DFT (PBEsol) run on NbIrZn (P-62m), Li substituting for Zn, 1 of 9 replaced finished: density of states within about 0.4 eV of the Fermi level = 0.691 states/eV per atom